First-principles data

- BaNi5As2 (Immm): r2SCAN meta-GGA volume 15.5 Å^3/atom
- Ba$_{5}$GeSi$_{2}$ (I4/mcm, no. 140): r2SCAN meta-GGA volume 37.7 Å^3/atom
- Co$_{2}$Ir (Pnma, no. 62): r2SCAN meta-GGA volume 12.3 Å^3/atom
- Cl$_{6}$Fe$_{2}$Tl (C2, no. 5): r2SCAN+U+rVV10 volume 29.7 Å^3/atom